With LDA (VWN), we obtain for HfSi3C4 (P-43m) (Imm2 order with 50% unlike pairs) a harmonic mean of the directional hole effective masses of 0.774 m_0. Calculations on HfZrO4 (P-4m2) (+2.4% biaxial strain in the (001) plane) with r2SCAN meta-GGA (remark: doubtful) yield a harmonic mean of the directional hole effective masses of 1.373 m_0. With evGW0@r2SCAN, we obtain for InAl4Sb5 (Imm2) a calculated Eg of 1.64 eV. With DFT (PBEsol), we obtain for Hf3TiC2S2 (No. 164) (-1.2% biaxial strain in the (0001) plane) a strain-induced change in total energy of 4.935 meV per atom and a mean in-plane stress σ∥ (positive = tensile) of -4.695 GPa. With DFT (PBEsol), we obtain for Sr2AuGa (No. 38) a formation energy of -0.55 eV/atom. With DFT (PBEsol), we obtain for Ni3Co (P63/mmc) (+2.4% biaxial strain in the (0001) plane, other dimensions held) a total magnetic moment per atom of 0.93 μB per atom. As measured, unstrained Co0.25Ni0.75 (alloy, Fm-3m) has a saturation moment per atom of 0.89 μB. Calculations on YCoC (No. 131) with WC yield an average DOS within approximately ±0.2 eV of the Fermi level of 0.745 states/eV per atom, a degree of spin polarisation around EF of -35.53 % and a largest atomic spin magnetic moment of 0.393 μ_B. Calculations on ScGeIO6 (No. 149) (on the lattice of ScPbIO6) with MS-B86bl yield a median energy of optical transitions of 6.090 eV. Calculations on CsBrF2 (No. 166) with SCAN yield a me* of 1.25 m_0. Calculations on ZnAl4As4S (No. 160) with HSE06 hybrid DFT yield a crystallographic density Dx of 3.755 g/cm^3, an avg. NN distance rNN of 2.405 angstrom, a lattice parameter a of 3.989 angstrom, a length of lattice vector c of 48.62 angstrom and a ⟨d⟩ from the Al site to its 4 NNs of 2.438 angstrom. Calculations on 2H-tungsten telluride (at 2 GPa) with DFT-LDA yield a median energy of optical transitions of 3.308 eV. With MS-PBEl, we obtain for Zr3Co2Cu3 (No. 189) a calculated Eg of 0.00 eV.